First-principles data

one Co adatom at the A step of Mg(0001), the step with a square microfacet / r2SCAN+rVV10 (remark: the adatom is metastable, as it's lower once it enters or rearranges the surface) / nearest-neighbor Mg distance at the step foot: 2.60 Å / absolute value of the Hirshfeld magnetic moment at the step's foot: 2.01 μB